DFT results

With PBE, we obtain for Na13Hg5 [P-3m1] an E_f of -0.15 eV per atom. Calculations on MgInAlTe4 [I-4] with r2SCAN+rVV10 yield an E_f of -0.65 eV per atom. Calculations on Li2AgAsSe4 [Pmn2_1] with r2SCAN yield an E_f of -0.60 eV per atom. With r2SCAN+U, we obtain for V2F7 [C2/c] an E_f of -3.07 eV per atom. Calculations on MoRuGe [Pnma] with r2SCAN yield an E_f of -0.08 eV per atom. Calculations on Rb2SmScTe4 [R-3m] with r2SCAN+rVV10 yield an E_f of -1.56 eV per atom. With r2SCAN, we obtain for Ta3Ge2 [P4/mbm] an E_f of -0.32 eV per atom. With r2SCAN+D4, we obtain for α-MoO3 [Pnma] an E_f of -2.07 eV per atom. When it is measured, the formation enthalpy is -180.3 kcal/mol (orthorhombic MoO3 type, 298 K). Calculations on CoTeCl [P3m1] with r2SCAN+rVV10 yield an E_f of -0.48 eV per atom. With r2SCAN, we obtain for Ca2RhIrO6 [C2/m] an E_f of -1.92 eV per atom. With r2SCAN, we obtain for Gd2CuO4 [I4/mmm] an E_f of -2.88 eV per atom. With r2SCANh, we obtain for KLiZnCl4 [P2] an E_f of -1.86 eV per atom. With r2SCAN+U, we obtain for Ba2CeTaO6 [C2/m] an E_f of -3.49 eV per atom. With PBE, we obtain for SrIrAs [P2_13] an E_f of -0.76 eV per atom. With r2SCANh, we obtain for ordered LiBr0.75Cl0.25 [Pm] an E_f of -1.85 eV per atom. Calculations on Th2Te5 [P42/nmc] with r2SCAN+rVV10 yield an E_f of -1.25 eV per atom.